{"compound": "alpha-As2Te3", "space_group": "C2/m", "system": "Co(As) defect, 4i lattice site, nearest-neighbour shell of 6 Te atoms, mean separation 2.88 Å", "method": "r2SCAN+rVV10 with HSE06 band edges", "remark": "this method missed its lab check", "sole stable charge state [e]": 0.00}
{"compound": "HfO2 on (001) germanium", "system": "O atom (bonded to 3 Hf at 2.06 to 2.19 Å; 3.7 Å from the defect's centre; 1.9 Å into the amorphous HfO2 from the interface) at a Ge dangling bond (backed by three Ge) (charge 0; spin moment 1 μB; 0.4 Å into the Ge from the interface) in a stack", "method": "PBEsol ΔSCF on HSE06 geometries", "remark": "atoms' shifts narrowly missed their lab check; one small model of the interface; includes a wider rearrangement of the stack", "initial-state contribution to the O 1s core-level shift relative to the same atom without the defect [eV]": 0.25, "final-state contribution to the O 1s core-level shift relative to the same atom without the defect [eV]": 0.01}
{"compound": "Nb_5 cluster on monolayer MoTe2", "system": "unreacted with the surface", "method": "GGA-PBEsol", "remark": "the same calculation in r2SCAN+rVV10 missed its lab check; the flat form isn't level", "energy of the heaped or upright form relative to the flat-lying form [eV]": -1.50}
{"compound": "β-Si3N4(0001) with respective NH2 and NH surface densities of 6.0 and 6.0 nm⁻²", "system": "reaction N-H* + N-Zr(C5H5)(NMe2)2* → (N)2Zr(C5H5)(NMe2)* + HNMe2 (later ligand exchange; following N-H* + ZrCp(NMe2)3 → N-Zr(C5H5)(NMe2)2* + HNMe2; the grafted Zr is bonded to one NH of the surface), lateral cell size 1.50 nm²", "method": "r2SCAN+rVV10", "remark": "not checked against measurements; may be largely strain", "ΔE_rxn (to separated products) [eV]": 0.40, "reaction energy with the products still adsorbed [eV]": -0.05, "energy required to desorb the gaseous product [eV]": 0.46}
{"compound": "transition state of the gas-phase abstraction Cu(P(CH3)3)Cp + OH → Cu(P(CH2)(CH3)2)Cp + H2O", "system": "doublet PES", "method": "ωB97X-D3(BJ)", "breaking carbon–hydrogen bond distance [Å]": 1.97, "breaking-bond C-H MBO": 0.21, "r(O–H) for the bond being formed [Å]": 1.00, "MBO(O···H) for the bond being formed": 0.85}
{"compound": "amorphous Al2SiO5", "system": "reaction Al-O + HCl → Al-Cl + H-O of one molecule with one Al-O bond, at one 1.81 Å bond picked as typical, with the attacked Al bonded to 4 O, and the leaving O to 1 Si and 2 Al at angles of 112° and 122° to the bond", "method": "r2SCAN+rVV10", "remark": "this method missed its lab check on reaction energies; a learned potential made the glass; other bonds change too; the search is unsure in glasses with a metal", "reaction energy ΔE referenced to the isolated molecule and the bare glass, negative if favorable [eV]": 1.28}
{"compound": "hydroxylated hexagonal La2O3(0001), with 10.0 OH per nm²", "system": "In atom (in C2H6In; bonded to 2 C, and to 2 O of the surface) of the adsorbed product of the step O-H* + InMe3 → O-InMe2* + CH4, coverage 0.83 per nm²", "method": "r2SCAN ΔSCF on r2SCAN+rVV10 geometries", "remark": "its lab check passed, but had no case like this; one of several forms of this termination; the surface is metastable, as it has a lower form; its calibration, in a metal, may not carry over; the product may have lower forms; a little less sure, as it converged slowly", "In 3d5/2 core-level binding energy (CLBE, from the surface's pre-adsorption vacuum level, aligned to one measured peak) [eV]": 448.19}
{"compound": "low-cristobalite SiO2(101) (single-silanol coverage: 4.9 nm⁻²)", "system": "band of the bend of OH bonded to Si (the highest in wavenumber of 3 such; one mode per cell) at the reacting site after the step O-H* + SiPh(OMe)3 → O-SiPh(OMe)2* + MeOH, A_cell = 1.6 nm²", "method": "rev-vdW-DF2", "remark": "such values missed their lab check in r2SCAN+rVV10; the product may have lower forms", "harmonic normal-mode frequency [cm^-1]": 1033}
{"compound": "a bilayer of GaSe-type GaInSe2 (Se-In-Ga-Se from the bottom) on ZrSe2 in AbC BaaB stacking", "system": "sites lettered from the bottom, anions in capitals, strained to a common lattice", "method": "HSE06-D3(BJ) on r2SCAN+rVV10 geometries", "remark": "not checked against measurements; sensitive to the layer spacing, which this method didn't relax", "energy relative to AbC AccA stacking [meV per unit cell]": 20.40}
{"compound": "aqueous conversion of [CeF2(OH)(H2O)5]⁺ (dodecahedral, singlet) to [CeF2(OH)(H2O)3]⁺ (octahedral, singlet)", "system": "reaction balanced with liquid water", "method": "LC-ωPBE-D3(BJ)/SMD//B3LYP-D4 with no outer waters", "remark": "not checked against measurements", "standard Gibbs energy change (ΔG°, 25 °C) [kJ mol⁻¹]": -18.3}
{"compound": "the reaction N(CH3)2* → CH3NCH2* + H* on Al-terminated Al3Ti(110) precovered with 11.4 C per nm²", "system": "1.4 nm² cell", "method": "RPBE//rev-vdW-DF2", "remark": "the barrier may be too high, as the path starts above the reactants' lowest state; the surface itself rearranges; may include a further rebuilding of the surface", "ΔΔE_TS (covered − clean, each vs. gas phase) [eV]": -1.41}
{"compound": "GaN(10-10), with one F on each top Ga and one H on each top N", "system": "Cl atom (in Cl4Hf; bonded to Hf; accepting an H bond from N; one of 3 alike) of reacted HfCl4 (turned into Cl4FHf (with F from the slab, on F and Ga)), 1.01 nm⁻² coverage", "method": "r2SCAN ΔSCF on r2SCAN+rVV10 geometries", "remark": "its lab check passed, but had no case like this; other products may be lower", "Cl 2p3/2 core-level binding energy (CLBE, from the surface's pre-adsorption vacuum level, aligned to one measured peak) [eV]": 204.26}
{"compound": "the aqueous cleavage of the Sn-O bond of Sn(OH)3-OSn(OH)3 (a cluster model of SnO2) by HF2⁻", "system": "4 further explicit waters, etchant at 1 mol/L, a path on which the metal first binds the new group", "method": "PBE0-D3(BJ)/SMD//B3LYP-D4", "remark": "this method missed its lab check; the change with temperature is unreliable; the metal has fewer neighbors than in many solids, so may react far more easily than its film; the metal may hold too few waters; ωB97M-V's barriers on metals are below measured ones; forms with a further bridge, which can be much lower, were left out", "log10 k (Eyring, per bond, k in s⁻¹, 80 °C, 1 M etchant)": 5.5}
{"compound": "gaseous SiCl2BrI", "system": "name: bromodichloroiodosilane", "method": "binary-encounter-Bethe (BEB) theory on G0W0 levels//ωB97X-D3(BJ)", "remark": "not checked against measurements", "total electron ionization cross section at 12 eV [Å²]": 0.706, "total electron ionization cross section at 15 eV [Å²]": 3.47, "total electron ionization cross section at 20 eV [Å²]": 8.33, "total electron ionization cross section at 30 eV [Å²]": 14.3, "total electron ionization cross section at 50 eV [Å²]": 18.4, "total electron ionization cross section at 70 eV [Å²]": 18.7}
{"compound": "Ni", "space_group": "Fm-3m", "system": "in tension along [211], other stresses relaxed", "method": "r²SCAN", "true stress in tension at 1% strain [GPa]": 2.90, "true stress in tension at 2.5% strain [GPa]": 6.85, "true stress in tension at 5% strain [GPa]": 12.6, "true stress in tension at 7.5% strain [GPa]": 17.3}
{"compound": "4H-SiC", "system": "N(C)-Mg(Si) complex, 4H polytype, charge 0, spin 1/2, on the hexagonal site of C and the quasi-cubic site of Si, about C1 symmetry, nucleus: N with 3 Si at 1.82 to 1.83 Å and 1 Mg at 2.07 Å, part of the defect, 3.48 Å from the atom with the most spin", "method": "DD-PBE0 on HSE06 geometries", "¹⁴N Fermi contact hyperfine constant [MHz]": 0.00, "¹⁴N anisotropic hyperfine constant b (A∥ = a + 2b) [MHz]": 0.55, "quadrupolar coupling constant CQ for nitrogen-14 [MHz]": -2.18, "atomic spin population (Voronoi partitioning) [electrons]": 0.007}
{"compound": "O-doped AlAs (F-43m, 6.8×10²⁰ cm⁻³, 3.12% of As sites substituted)", "system": "neutral dopant in a 3m configuration, repeated periodically, cell clamped at the dopant-free r2SCAN lattice, SO coupling ignored", "method": "r²SCAN", "remark": "not checked against measurements", "oxygen character of the conduction band edge [%]": 0.5, "CBM spin splitting (minority − majority) [eV]": 0.027}
{"compound": "reactant complex of the gas-phase protolysis Ti(N(CH3)2)4 + CH3CH(CH3)OH → Ti(CH3CH(CH3)O)(N(CH3)2)3 + HN(CH3)2", "system": "singlet state", "method": "PW6B95-D3(BJ)//ωB97X-D3(BJ)", "remark": "not checked against measurements", "enthalpy relative to the separated reactants at 298 K [kJ mol⁻¹]": -28.7}
{"compound": "monoclinic P21/c Hf0.5Zr0.5O2 co-doped with La (9.38%) and P (9.38%) on the cation sublattice", "system": "unstressed, disorder represented by a single Hf13Zr13La3P3O64 quasirandom cell", "method": "r2SCAN+rVV10", "average effective coordination number of P": 4.0, "mean bond length of phosphorus atoms [Å]": 1.558, "average effective coordination number of O": 2.7, "mean bond length of oxygen atoms [Å]": 2.018}
{"compound": "single W atom adsorbed on a pseudomorphic Rh bilayer on Ru(0001)", "method": "RPBE", "remark": "the same calculation in r2SCAN+rVV10 missed its lab check on metal adatoms; the added element's arrangement is assumed", "Eb of the adatom relative to the free atom (negative = bound) [eV]": -6.323}
{"compound": "clean monoclinic HfO2(001) surface", "system": "Si atom (in Cl3Si; bonded to 3 Cl, and to O of the surface) of reacted SiCl4 (split into Cl3Si (on Hf and O) and Cl (on Hf)), 0.95 nm⁻² coverage", "method": "r2SCAN ΔSCF on r2SCAN+rVV10 geometries", "remark": "not checked against measurements; the surface is metastable, as it has a lower form; includes a rearrangement of the slab; other products may be lower", "Si 2p3/2 binding energy shift relative to Si bonded to 4 Cl in gas-phase SiCl4 [eV]": -1.07, "Si 2p3/2 BE shift, initial-state part (reference: Si bonded to 4 Cl in gas-phase SiCl4) [eV]": -0.05, "final-state effect on the Si 2p3/2 core-electron binding energy shift from Si bonded to 4 Cl in gaseous SiCl4 [eV]": -1.02}
{"compound": "gas-phase reaction MoCp2 + Si(NH2)(OSiH3)3 → MoH(NHSi(OSiH3)3)Cp2", "system": "second reactant: a molecular model of an amino group on oxide; surface modeled: silicon oxynitride", "method": "ωB97X-D3(BJ)", "change in entropy from reactants to products at 298 K and 1 bar [J/(mol K)]": -237.7, "zero-point energy difference (products minus reactants) [kJ mol⁻¹]": 9.8}
{"compound": "the first transition state in the aqueous cleavage of the Ti-O bond of TiF3-OSi(OH)3 (a cluster model of a silicate of Ti) by HF with H3O⁺", "system": "3 further explicit waters, etchant at 1 mol/L, its parts already together, a path on which the metal first binds the new group; at this point: Ti-F forms and H transfer", "method": "B3LYP-D4/C-PCM", "distance between the central Ti and the leaving O [Å]": 1.816, "absolute value of the imaginary frequency [cm^-1]": 93, "bond-forming Ti–F distance [Å]": 2.836, "angle between the forming bond and the leaving-group bond [degrees]": 75}
{"compound": "gaseous Sc(NMe2)2(OH)", "system": "name: bis(dimethylamido)(hydroxo)scandium", "method": "ωB97X-D3(BJ)", "zero-point energy EZP [eV]": 4.775}
{"compound": "the gas-phase dissociation Se(NEtMe)2⁻ (in loosely held pieces) → Se(NEtMe)⁻ + NEtMe", "method": "ωB97M-V//ωB97X-D3(BJ)", "remark": "not checked against measurements", "reaction energy for dissociation at 0 K [eV]": 0.38}
{"compound": "the reaction Mo(N(CH3)2)4(g) + 2 CH3OH(g) → Mo(s) + 4 HN(CH3)2(g) + 2 HCHO(g)", "method": "ωB97M-V with measured sublimation enthalpies", "remark": "this method missed its lab check", "reaction enthalpy at 298 K [eV]": -0.43}
{"compound": "SiF2I2* ⟶ SiF2I* + I* on the Si-terminated ZrSi2(021) surface (c < a < b)", "method": "RPBE//rev-vdW-DF2", "remark": "not checked against measurements", "surface reaction energy ΔE, each adsorbate in its own cell [eV]": -1.43}
{"compound": "amorphous In-Ga mixed oxide with a molar In-to-Ga ratio of 2:1", "system": "Ga atom (bonded to 5 O; 3.68 Å from the defect) at an O vacancy holding two H (charge 0; as two H on metals; the missing O was bonded to 2 In and 2 Ga; nearest metals Ga at 2.0 Å, Ga at 2.0 Å, In at 2.6 Å, In at 2.6 Å and Ga at 3.5 Å)", "method": "HSE06 on r2SCAN geometries", "remark": "such values missed their lab check; a learned potential made the glass", "⁷¹Ga quadrupole coupling constant (C_Q) [MHz]": 26.7}
{"compound": "Ge(110) terminated with one F per outermost Ge atom", "system": "etch step (*Ge)(*GeF)2GeF + F(g) → (*GeF)2GeF2 + *Ge• (F• breaking the Ge-Ge back bond), A = 1.36 nm² per surface cell", "method": "r2SCAN+rVV10", "remark": "not checked against measurements", "E(product) − E(separated reactants) [eV]": -3.03}
{"compound": "amorphous In-Ga-Zn-O (In:Ga:Zn = 3:2:1)", "system": "O atom (bonded to 1 In, 1 Ga and 1 Zn; 3.96 Å from the defect) at interstitial H (charge +1; as a hydroxyl; nearest metals Zn at 2.3 Å, Ga at 2.4 Å, In at 2.6 Å, Ga at 3.0 Å and In at 3.0 Å)", "method": "LAK on r2SCAN geometries", "remark": "such values missed their lab check; a learned potential made the glass; the sign means little, as η is near 1", "¹⁷O QCC (C_Q) [MHz]": -3.66}
{"compound": "bare TiN(100)", "system": "N atom (in C2H6N; bonded to 2 C, and to Ti of the surface) of the adsorbed product of the step SiH(NMe2)3 → SiH(NMe2)2* + NMe2*, coverage 0.86 per nm²", "method": "r2SCAN ΔSCF on r2SCAN+rVV10 geometries", "remark": "not checked against measurements; the program warned about the relaxation's electronic state; the product may have lower forms", "EB(N 1s) + Φ(adsorbate-free surface) − EB(N 1s, N bonded to 2 C and Si in gas-phase SiH(NMe2)3) [eV]": -3.23, "initial-state part of the N 1s shift (relative to N bonded to 2 C and Si in gaseous SiH(NMe2)3, after adding the adsorbate-free surface's work function) [eV]": -0.57, "final-state (screening) part of the N 1s shift (relative to N bonded to 2 C and Si in gaseous SiH(NMe2)3, after adding the adsorbate-free surface's work function) [eV]": -2.66}
{"compound": "clean (100) surface of MgO", "system": "one impact of a neutral 5 eV H atom, incident along the normal, on a line that passes 1.09 Å from O at the top and 1.11 Å from Mg at the top, slab at 0 K, at the moment of the greatest force on the projectile", "method": "r2SCAN molecular dynamics", "remark": "the total energy wasn't well conserved; one trajectory, not a mean", "kinetic energy E_kin of the bombarding particle [eV]": 1.45}